1. Cs2CdSn3Se8 (P212121), In on Cd's site: DD-RSH-CAM (remark: further charges may be stable) transition level above valence band (+1/0) 2.56 eV, transition level below conduction band (+1/0) 0.04 eV
2. BaP4Te2 (Pnma), P vacancy, site 4c at 0.38 0.25 0.12: r2SCAN+rVV10 with HSE06 band edges (remark: further charges may be stable) transition level above valence band (+1/-1) 1.02 eV, transition level below conduction band (+1/-1) 0.68 eV